Relaxed structures from a DFT study of interstitial H near the interface of pseudomorphic Ge on Si(001)

They can include metastable forms and reference structures, such as a clean host or a free molecule. Learned potentials proposed many of the starting structures, and made any amorphous part.

A periodic cell (Ge120HSi120, charge -1), relaxed in r2SCAN:
241
Lattice="12.174 0 0 0 12.174 0 0 0 33.8162" pbc="T T T"
Ge 7.906 0.608 0.714
Ge 11.563 1.824 0.71
Ge 3.04 3.044 0.716
Ge 6.693 4.266 0.715
Ge 10.343 5.479 0.717
Ge 1.822 6.695 0.719
Ge 5.474 7.913 0.72
Ge 9.127 9.13 0.717
Ge 0.603 10.343 0.715
Ge 4.257 11.562 0.717
Ge 3.646 1.215 2.177
Ge 7.304 2.439 2.173
Ge 10.96 3.65 2.173
Ge 2.433 4.869 2.182
Ge 6.083 6.088 2.185
Ge 9.732 7.305 2.183
Ge 1.213 8.52 2.184
Ge 4.865 9.739 2.186
Ge 8.51 10.956 2.178
Ge 12.163 12.169 2.173
Ge 1.815 0.6 3.626
Ge 5.476 1.833 3.624
Ge 9.136 3.039 3.626
Ge 0.605 4.261 3.636
Ge 4.256 5.478 3.642
Ge 7.907 6.699 3.643
Ge 11.559 7.912 3.639
Ge 3.039 9.129 3.643
Ge 6.692 10.344 3.644
Ge 10.334 11.568 3.632
Ge 6.089 0.014 5.082
Ge 9.736 1.219 5.099
Ge 1.21 2.424 5.084
Ge 4.87 3.648 5.095
Ge 8.531 4.862 5.082
Ge -0.001 6.087 5.1
Ge 3.655 7.306 5.104
Ge 7.289 8.517 5.113
Ge 10.937 9.742 5.089
Ge 2.43 10.961 5.095
Ge 3.033 3.029 6.54
Ge 6.709 4.257 6.535
Ge 0.588 10.357 6.539
Ge 4.27 11.575 6.535
Ge 7.91 0.607 6.557
Ge 11.563 1.831 6.559
Ge 10.344 5.478 6.555
Ge 1.824 6.699 6.559
Ge 5.467 7.908 6.584
Ge 9.125 9.124 6.565
Ge 12.168 0.002 8.018
Ge 3.648 1.213 8.012
Ge 7.296 2.435 8.014
Ge 10.945 3.655 8.021
Ge 2.394 4.839 7.996
Ge 6.083 6.053 8.015
Ge 9.729 7.293 8.028
Ge 1.166 8.529 7.999
Ge 4.85 9.763 8.013
Ge 8.514 10.955 8.022
Ge 4.242 5.38 9.421
Ge 2.973 9.201 9.422
Ge 1.82 0.621 9.479
Ge 5.475 1.816 9.479
Ge 9.119 3.04 9.478
Ge 0.582 4.283 9.489
Ge 7.9 6.686 9.481
Ge 11.553 7.897 9.492
Ge 6.689 10.336 9.479
Ge 10.345 11.559 9.479
H 5.358 7.871 9.719
Ge 4.024 7.429 10.642
Ge 9.74 1.216 10.937
Ge 1.216 2.451 10.933
Ge 8.542 4.875 10.942
Ge 7.317 8.52 10.944
Ge 10.976 9.743 10.944
Ge 6.097 12.165 10.935
Ge 4.856 3.628 10.952
Ge 0.078 6.121 10.977
Ge 2.414 10.973 10.951
Ge 2.043 6.769 12.275
Ge 7.915 0.609 12.4
Ge 11.568 1.828 12.395
Ge 3.028 3.054 12.419
Ge 6.696 4.276 12.39
Ge 10.386 5.492 12.386
Ge 9.149 9.134 12.394
Ge 0.615 10.335 12.421
Ge 4.266 11.557 12.392
Ge 5.526 7.93 12.466
Ge 7.3 2.444 13.848
Ge 2.412 4.928 13.822
Ge 1.235 8.462 13.823
Ge 12.171 -0.001 13.858
Ge 3.646 1.211 13.851
Ge 10.962 3.66 13.853
Ge 6.087 6.078 13.889
Ge 9.755 7.308 13.855
Ge 4.861 9.749 13.889
Ge 8.53 10.954 13.856
Ge 1.824 0.606 15.315
Ge 5.474 1.827 15.306
Ge 9.131 3.048 15.305
Ge 0.623 4.264 15.302
Ge 4.239 5.465 15.31
Ge 7.929 6.691 15.314
Ge 11.582 7.917 15.307
Ge 3.018 9.129 15.312
Ge 6.701 10.359 15.318
Ge 10.347 11.57 15.318
Ge 6.091 0.009 16.778
Ge 9.739 1.224 16.775
Ge 1.216 2.438 16.773
Ge 4.864 3.65 16.775
Ge 8.531 4.869 16.78
Ge 0.003 6.086 16.77
Ge 3.653 7.304 16.769
Ge 7.308 8.522 16.771
Ge 10.957 9.736 16.774
Ge 2.428 10.953 16.779
Si 7.915 0.616 18.182
Si 11.566 1.828 18.179
Si 3.041 3.04 18.18
Si 6.695 4.261 18.174
Si 10.357 5.478 18.18
Si 1.828 6.695 18.176
Si 5.479 7.913 18.173
Si 9.13 9.133 18.177
Si 0.603 10.349 18.183
Si 4.26 11.566 18.175
Si 12.169 0.001 19.535
Si 3.651 1.215 19.534
Si 7.305 2.44 19.536
Si 10.96 3.653 19.536
Si 2.435 4.87 19.533
Si 6.087 6.088 19.53
Si 9.74 7.305 19.532
Si 1.216 8.52 19.533
Si 4.87 9.739 19.529
Si 8.52 10.958 19.533
Si 1.824 0.608 20.894
Si 5.477 1.827 20.894
Si 9.132 3.046 20.895
Si 0.611 4.261 20.896
Si 4.261 5.479 20.892
Si 7.913 6.696 20.892
Si 11.565 7.913 20.894
Si 3.043 9.13 20.891
Si 6.693 10.35 20.893
Si 10.345 11.565 20.896
Si 6.085 0.001 22.254
Si 9.737 1.218 22.255
Si 1.217 2.434 22.255
Si 4.869 3.653 22.254
Si 8.521 4.872 22.255
Si -0.001 6.087 22.255
Si 3.651 7.305 22.252
Si 7.303 8.522 22.252
Si 10.955 9.739 22.255
Si 2.433 10.955 22.253
Si 7.911 0.609 23.614
Si 11.564 1.826 23.614
Si 3.043 3.044 23.614
Si 6.695 4.261 23.614
Si 10.347 5.479 23.615
Si 1.825 6.697 23.613
Si 5.477 7.913 23.612
Si 9.128 9.13 23.614
Si 0.607 10.348 23.614
Si 4.258 11.566 23.613
Si 12.172 0 24.974
Si 3.65 1.218 24.974
Si 7.302 2.435 24.974
Si 10.954 3.652 24.974
Si 2.433 4.87 24.973
Si 6.085 6.087 24.973
Si 9.737 7.305 24.974
Si 1.216 8.522 24.974
Si 4.868 9.739 24.973
Si 8.52 10.957 24.973
Si 1.824 0.609 26.334
Si 5.476 1.826 26.334
Si 9.128 3.043 26.334
Si 0.606 4.261 26.333
Si 4.259 5.479 26.333
Si 7.911 6.695 26.333
Si 11.563 7.913 26.333
Si 3.042 9.131 26.333
Si 6.694 10.348 26.333
Si 10.346 11.565 26.333
Si 6.085 0 27.693
Si 9.737 1.217 27.694
Si 1.215 2.435 27.694
Si 4.867 3.652 27.694
Si 8.518 4.869 27.693
Si 12.171 6.087 27.693
Si 3.65 7.304 27.693
Si 7.302 8.522 27.693
Si 10.954 9.739 27.693
Si 2.433 10.957 27.693
Si 7.91 0.608 29.053
Si 11.563 1.826 29.053
Si 3.04 3.044 29.053
Si 6.692 4.261 29.053
Si 10.344 5.478 29.053
Si 1.823 6.696 29.053
Si 5.475 7.913 29.053
Si 9.128 9.131 29.052
Si 0.606 10.348 29.053
Si 4.259 11.565 29.053
Si 12.171 0 30.413
Si 3.649 1.217 30.412
Si 7.301 2.435 30.413
Si 10.953 3.652 30.413
Si 2.431 4.87 30.414
Si 6.083 6.087 30.413
Si 9.736 7.304 30.412
Si 1.214 8.521 30.413
Si 4.866 9.739 30.413
Si 8.519 10.956 30.413
Si 1.824 0.607 31.773
Si 5.474 1.827 31.774
Si 9.126 3.043 31.774
Si 0.605 4.261 31.774
Si 4.257 5.479 31.775
Si 7.91 6.697 31.773
Si 11.562 7.912 31.773
Si 3.04 9.129 31.774
Si 6.692 10.347 31.774
Si 10.345 11.564 31.773
Si 6.081 -0.001 33.128
Si 9.734 1.216 33.128
Si 1.216 2.434 33.127
Si 4.866 3.653 33.13
Si 8.519 4.872 33.128
Si 12.17 6.087 33.131
Si 3.649 7.304 33.132
Si 7.3 8.521 33.131
Si 10.952 9.737 33.128
Si 2.43 10.954 33.13

A periodic cell (Ge120HSi120, charge -1), relaxed in r2SCAN:
241
Lattice="12.174 0 0 0 12.174 0 0 0 33.8162" pbc="T T T"
Ge 7.91 0.612 0.713
Ge 11.559 1.829 0.711
Ge 3.041 3.042 0.712
Ge 6.694 4.269 0.711
Ge 10.35 5.481 0.71
Ge 1.825 6.698 0.714
Ge 5.477 7.916 0.716
Ge 9.13 9.134 0.715
Ge 0.607 10.348 0.714
Ge 4.26 11.567 0.717
Ge 12.167 0.003 2.171
Ge 3.651 1.22 2.181
Ge 7.306 2.445 2.172
Ge 10.957 3.657 2.176
Ge 2.432 4.867 2.174
Ge 6.085 6.09 2.181
Ge 9.747 7.307 2.174
Ge 1.219 8.523 2.18
Ge 4.869 9.741 2.181
Ge 8.521 10.961 2.178
Ge 1.818 0.607 3.628
Ge 5.482 1.837 3.63
Ge 9.129 3.053 3.632
Ge 0.607 4.267 3.636
Ge 4.254 5.478 3.633
Ge 7.921 6.698 3.627
Ge 11.567 7.915 3.637
Ge 3.044 9.133 3.639
Ge 6.698 10.35 3.636
Ge 10.348 11.564 3.635
Ge 6.091 0.013 5.086
Ge 9.737 1.224 5.085
Ge 1.214 2.433 5.088
Ge 4.864 3.655 5.098
Ge 8.521 4.876 5.098
Ge 0.012 6.093 5.101
Ge 3.628 7.292 5.093
Ge 7.319 8.52 5.089
Ge 10.972 9.745 5.097
Ge 2.407 10.956 5.092
Ge 7.92 0.608 6.549
Ge 11.561 1.827 6.547
Ge 5.477 7.906 6.517
Ge 4.251 11.577 6.517
Ge 3.035 3.039 6.554
Ge 6.69 4.272 6.557
Ge 10.352 5.488 6.552
Ge 1.801 6.758 6.584
Ge 9.144 9.136 6.551
Ge 0.626 10.289 6.584
Ge 4.917 9.759 7.94
Ge 3.657 1.212 8.013
Ge 7.305 2.438 8.005
Ge 10.958 3.656 8.011
Ge 2.417 4.882 7.986
Ge 6.086 6.104 8.016
Ge 9.775 7.32 8.019
Ge 8.54 10.963 8.012
Ge 0.006 12.164 7.984
Ge 1.436 8.597 8.133
Ge 11.642 7.95 9.427
Ge 1.804 0.628 9.454
Ge 5.487 1.82 9.471
Ge 9.13 3.044 9.469
Ge 0.606 4.28 9.473
Ge 4.245 5.456 9.453
Ge 7.932 6.703 9.464
Ge 6.709 10.349 9.461
Ge 10.367 11.571 9.462
Ge 3.418 9.259 9.767
H 4.748 9.702 10.691
Ge 9.735 1.214 10.926
Ge 1.21 2.449 10.926
Ge 4.864 3.644 10.926
Ge 8.509 4.868 10.928
Ge 12.145 6.112 10.916
Ge 7.29 8.514 10.924
Ge 10.943 9.725 10.913
Ge 6.079 12.164 10.926
Ge 3.632 7.208 10.984
Ge 2.363 11.03 10.984
Ge 7.903 0.61 12.384
Ge 11.558 1.831 12.387
Ge 3.038 3.042 12.393
Ge 6.685 4.263 12.392
Ge 10.335 5.483 12.384
Ge 1.784 6.668 12.409
Ge 5.473 7.881 12.39
Ge 9.119 9.122 12.377
Ge 0.555 10.357 12.406
Ge 4.24 11.592 12.392
Ge 7.299 2.435 13.848
Ge 10.952 3.659 13.847
Ge 1.213 8.527 13.847
Ge 4.857 9.737 13.82
Ge 8.514 10.953 13.84
Ge 12.152 0.011 13.865
Ge 3.659 1.23 13.871
Ge 2.423 4.859 13.864
Ge 6.098 6.086 13.87
Ge 9.733 7.307 13.85
Ge 1.82 0.616 15.308
Ge 5.478 1.843 15.321
Ge 9.125 3.048 15.304
Ge 0.6 4.253 15.319
Ge 4.259 5.476 15.309
Ge 7.92 6.69 15.321
Ge 11.563 7.915 15.303
Ge 3.045 9.135 15.299
Ge 6.679 10.346 15.29
Ge 10.328 11.57 15.314
Ge 9.725 1.223 16.775
Ge 1.206 2.429 16.781
Ge 4.866 3.661 16.784
Ge 8.525 4.868 16.781
Ge 12.169 6.09 16.771
Ge 3.646 7.307 16.765
Ge 7.297 8.527 16.765
Ge 10.949 9.74 16.768
Ge 2.429 10.958 16.765
Ge 6.082 12.172 16.764
Si 7.901 0.611 18.176
Si 11.553 1.824 18.18
Si 3.036 3.044 18.178
Si 6.693 4.267 18.181
Si 10.349 5.478 18.181
Si 1.822 6.698 18.172
Si 5.473 7.916 18.17
Si 9.123 9.133 18.171
Si 0.603 10.349 18.17
Si 4.255 11.567 18.169
Si 3.647 1.217 19.53
Si 7.296 2.437 19.533
Si 10.953 3.652 19.536
Si 2.429 4.872 19.53
Si 6.083 6.094 19.532
Si 9.733 7.308 19.529
Si 1.212 8.524 19.528
Si 4.864 9.742 19.526
Si 8.517 10.959 19.529
Si 12.167 12.172 19.531
Si 1.82 0.609 20.89
Si 5.471 1.828 20.893
Si 9.124 3.045 20.892
Si 0.606 4.262 20.893
Si 4.256 5.481 20.89
Si 7.909 6.7 20.893
Si 11.56 7.916 20.889
Si 3.038 9.133 20.889
Si 6.69 10.35 20.889
Si 10.342 11.565 20.892
Si 3.647 7.307 22.25
Si 6.082 0.001 22.251
Si 9.735 1.219 22.251
Si 1.214 2.436 22.252
Si 4.864 3.655 22.251
Si 8.516 4.872 22.251
Si 12.169 6.09 22.251
Si 7.3 8.526 22.252
Si 10.951 9.74 22.252
Si 2.43 10.958 22.25
Si 7.909 0.61 23.611
Si 11.561 1.828 23.611
Si 3.039 3.046 23.612
Si 6.69 4.263 23.611
Si 10.343 5.481 23.611
Si 1.821 6.699 23.61
Si 5.473 7.915 23.61
Si 9.126 9.133 23.612
Si 0.604 10.35 23.611
Si 4.256 11.567 23.61
Si 12.17 0.002 24.971
Si 3.649 1.219 24.971
Si 7.3 2.437 24.97
Si 10.953 3.654 24.971
Si 2.43 4.872 24.971
Si 6.082 6.089 24.971
Si 9.735 7.306 24.971
Si 1.213 8.524 24.971
Si 4.865 9.741 24.971
Si 8.518 10.959 24.972
Si 1.823 0.611 26.331
Si 5.475 1.828 26.331
Si 9.127 3.045 26.33
Si 0.605 4.263 26.33
Si 4.256 5.481 26.33
Si 7.909 6.697 26.33
Si 11.561 7.915 26.331
Si 3.04 9.133 26.331
Si 6.691 10.35 26.331
Si 10.344 11.568 26.331
Si 6.084 0.002 27.691
Si 9.736 1.22 27.691
Si 1.214 2.438 27.69
Si 4.866 3.655 27.69
Si 8.518 4.872 27.69
Si 12.171 6.09 27.691
Si 3.649 7.307 27.691
Si 7.301 8.524 27.691
Si 10.953 9.742 27.691
Si 2.432 10.959 27.691
Si 3.041 3.046 29.05
Si 6.692 4.263 29.05
Si 10.345 5.48 29.05
Si 9.127 9.133 29.05
Si 0.606 10.35 29.05
Si 7.91 0.611 29.051
Si 11.562 1.829 29.051
Si 1.823 6.698 29.051
Si 5.475 7.916 29.051
Si 4.258 11.568 29.051
Si 12.171 0.002 30.41
Si 3.649 1.22 30.411
Si 7.301 2.438 30.41
Si 10.954 3.655 30.41
Si 2.433 4.872 30.41
Si 6.085 6.09 30.41
Si 9.737 7.307 30.409
Si 1.215 8.525 30.411
Si 4.867 9.742 30.412
Si 8.518 10.958 30.41
Si 1.823 0.61 31.772
Si 5.475 1.829 31.771
Si 9.127 3.047 31.77
Si 0.608 4.263 31.77
Si 4.259 5.481 31.771
Si 7.911 6.7 31.77
Si 11.563 7.916 31.77
Si 3.042 9.133 31.773
Si 6.693 10.351 31.773
Si 10.345 11.567 31.77
Si 6.083 0.004 33.128
Si 9.735 1.22 33.124
Si 1.214 2.436 33.126
Si 4.867 3.655 33.127
Si 8.521 4.875 33.125
Si 0.001 6.09 33.124
Si 3.651 7.307 33.128
Si 7.303 8.524 33.129
Si 10.955 9.742 33.126
Si 2.433 10.959 33.129

A periodic cell (Ge120HSi120, charge +1), relaxed in r2SCAN:
241
Lattice="12.174 0 0 0 12.174 0 0 0 33.8162" pbc="T T T"
Ge 7.922 0.606 0.709
Ge 11.572 1.818 0.704
Ge 3.053 3.039 0.706
Ge 6.706 4.256 0.708
Ge 10.361 5.471 0.704
Ge 1.835 6.69 0.709
Ge 5.488 7.909 0.709
Ge 9.139 9.128 0.708
Ge 0.617 10.343 0.708
Ge 4.269 11.562 0.709
Ge 3.662 1.214 2.17
Ge 7.314 2.431 2.172
Ge 10.961 3.64 2.163
Ge 2.443 4.862 2.168
Ge 6.098 6.081 2.168
Ge 9.755 7.299 2.162
Ge 1.224 8.516 2.169
Ge 4.881 9.736 2.168
Ge 8.531 10.954 2.17
Ge 0.007 12.168 2.169
Ge 1.833 0.607 3.621
Ge 5.487 1.823 3.626
Ge 9.14 3.038 3.628
Ge 0.615 4.241 3.614
Ge 4.272 5.468 3.621
Ge 7.934 6.681 3.613
Ge 11.573 7.909 3.626
Ge 3.055 9.121 3.619
Ge 6.705 10.345 3.625
Ge 10.356 11.562 3.626
Ge 6.1 -0.001 5.086
Ge 9.747 1.212 5.088
Ge 1.225 2.425 5.087
Ge 4.88 3.647 5.087
Ge 8.532 4.864 5.087
Ge 12.167 6.062 5.063
Ge 3.664 7.295 5.076
Ge 7.339 8.511 5.062
Ge 10.962 9.736 5.087
Ge 2.445 10.95 5.071
Ge 7.922 0.606 6.548
Ge 11.572 1.824 6.546
Ge 3.053 3.032 6.542
Ge 6.707 4.251 6.544
Ge 10.355 5.474 6.548
Ge 1.828 6.648 6.505
Ge 5.521 7.877 6.506
Ge 9.14 9.129 6.55
Ge 0.621 10.357 6.532
Ge 4.261 11.566 6.531
Ge 1.166 8.473 7.939
Ge 4.955 9.733 7.939
Ge 3.679 1.214 8.008
Ge 7.319 2.431 8.009
Ge 10.961 3.649 8.009
Ge 2.442 4.855 8.006
Ge 6.107 6.075 8.006
Ge 9.747 7.303 8.008
Ge 8.527 10.956 8.009
Ge 12.164 12.165 8.008
Ge 3.16 8.803 9.226
Ge 1.808 0.684 9.439
Ge 5.497 1.822 9.471
Ge 9.137 3.047 9.473
Ge 0.606 4.284 9.466
Ge 4.284 5.437 9.46
Ge 7.926 6.689 9.471
Ge 11.565 7.916 9.48
Ge 6.711 10.339 9.482
Ge 10.343 11.576 9.476
H 2.75 10.047 10.203
Ge 6.101 0.001 10.929
Ge 9.741 1.227 10.938
Ge 1.208 2.479 10.949
Ge 4.887 3.633 10.943
Ge 8.529 4.869 10.936
Ge 12.169 6.095 10.938
Ge 7.323 8.514 10.933
Ge 10.955 9.751 10.926
Ge 3.684 7.233 10.97
Ge 2.333 11.286 11.182
Ge 7.92 0.613 12.401
Ge 11.559 1.841 12.402
Ge 3.05 3.061 12.402
Ge 6.705 4.267 12.399
Ge 10.347 5.485 12.4
Ge 1.813 6.702 12.4
Ge 5.502 7.925 12.401
Ge 9.14 9.134 12.399
Ge 0.539 10.357 12.468
Ge 4.326 11.618 12.469
Ge 12.147 0.039 13.901
Ge 3.664 1.268 13.902
Ge 7.311 2.442 13.861
Ge 10.959 3.665 13.865
Ge 2.44 4.884 13.866
Ge 6.094 6.093 13.863
Ge 9.745 7.31 13.86
Ge 1.231 8.524 13.878
Ge 4.871 9.733 13.876
Ge 8.527 10.961 13.859
Ge 1.829 0.621 15.33
Ge 5.5 1.854 15.344
Ge 9.134 3.053 15.32
Ge 0.613 4.27 15.32
Ge 4.268 5.491 15.32
Ge 7.919 6.705 15.319
Ge 11.566 7.917 15.321
Ge 3.048 9.14 15.335
Ge 6.705 10.354 15.32
Ge 10.328 11.579 15.344
Ge 6.093 0.007 16.785
Ge 9.733 1.235 16.796
Ge 1.221 2.448 16.789
Ge 4.877 3.675 16.796
Ge 8.526 4.879 16.782
Ge 0.005 6.094 16.785
Ge 3.659 7.31 16.789
Ge 7.311 8.528 16.784
Ge 10.961 9.745 16.785
Ge 2.438 10.969 16.79
Si 7.912 0.618 18.195
Si 11.568 1.835 18.189
Si 3.049 3.054 18.189
Si 6.705 4.276 18.193
Si 10.353 5.485 18.185
Si 1.831 6.702 18.187
Si 5.486 7.922 18.188
Si 9.136 9.136 18.187
Si 0.612 10.355 18.188
Si 4.268 11.574 18.188
Si 0.004 0.008 19.541
Si 3.658 1.226 19.541
Si 7.306 2.445 19.545
Si 10.961 3.661 19.542
Si 2.439 4.878 19.544
Si 6.094 6.099 19.546
Si 9.745 7.31 19.541
Si 1.223 8.529 19.541
Si 4.875 9.747 19.541
Si 8.528 10.963 19.542
Si 1.832 0.615 20.9
Si 5.482 1.834 20.904
Si 9.135 3.05 20.902
Si 0.613 4.268 20.902
Si 4.267 5.486 20.902
Si 7.921 6.704 20.904
Si 11.571 7.919 20.9
Si 3.049 9.137 20.901
Si 6.702 10.354 20.901
Si 10.354 11.571 20.901
Si 6.093 0.006 22.26
Si 9.745 1.223 22.26
Si 1.223 2.44 22.259
Si 4.874 3.659 22.262
Si 8.527 4.875 22.261
Si 0.006 6.093 22.26
Si 3.658 7.311 22.26
Si 7.311 8.529 22.262
Si 10.963 9.744 22.26
Si 2.441 10.962 22.259
Si 7.919 0.613 23.618
Si 11.572 1.83 23.618
Si 3.049 3.048 23.619
Si 6.702 4.265 23.619
Si 10.354 5.482 23.619
Si 1.832 6.7 23.618
Si 5.485 7.918 23.618
Si 9.138 9.135 23.619
Si 0.615 10.352 23.617
Si 4.267 11.569 23.617
Si 0.007 0.004 24.976
Si 3.659 1.221 24.976
Si 7.311 2.438 24.977
Si 10.963 3.656 24.977
Si 2.441 4.874 24.977
Si 6.093 6.091 24.977
Si 9.746 7.308 24.977
Si 1.224 8.526 24.977
Si 4.876 9.743 24.977
Si 8.529 10.961 24.977
Si 1.833 0.611 26.334
Si 5.485 1.828 26.334
Si 9.137 3.046 26.335
Si 0.615 4.263 26.335
Si 4.268 5.481 26.335
Si 7.92 6.698 26.335
Si 11.572 7.915 26.335
Si 3.051 9.133 26.335
Si 6.703 10.35 26.335
Si 10.355 11.568 26.335
Si 6.094 0.001 27.693
Si 9.746 1.219 27.693
Si 1.225 2.436 27.693
Si 4.877 3.654 27.693
Si 8.529 4.871 27.694
Si 0.007 6.089 27.694
Si 3.659 7.306 27.694
Si 7.311 8.523 27.693
Si 10.964 9.741 27.694
Si 2.442 10.958 27.693
Si 7.921 0.609 29.051
Si 11.573 1.826 29.051
Si 3.052 3.043 29.051
Si 6.703 4.261 29.052
Si 10.356 5.478 29.052
Si 1.834 6.696 29.052
Si 5.486 7.913 29.052
Si 9.138 9.13 29.051
Si 0.616 10.348 29.052
Si 4.269 11.565 29.052
Si 0.008 -0.001 30.41
Si 3.66 1.216 30.41
Si 7.312 2.434 30.41
Si 10.965 3.652 30.41
Si 2.444 4.869 30.41
Si 6.095 6.087 30.41
Si 9.747 7.304 30.41
Si 1.225 8.521 30.411
Si 4.877 9.739 30.411
Si 8.529 10.955 30.409
Si 1.835 0.606 31.769
Si 5.487 1.824 31.769
Si 9.139 3.042 31.768
Si 0.619 4.258 31.767
Si 4.27 5.477 31.77
Si 7.922 6.694 31.77
Si 11.573 7.911 31.77
Si 3.052 9.128 31.77
Si 6.704 10.346 31.77
Si 10.355 11.562 31.768
Si 9.746 1.213 33.12
Si 1.226 2.431 33.122
Si 4.879 3.649 33.123
Si 8.531 4.867 33.123
Si 0.011 6.083 33.12
Si 3.661 7.302 33.124
Si 7.313 8.52 33.123
Si 10.964 9.737 33.123
Si 2.443 10.954 33.124
Si 6.096 12.172 33.124
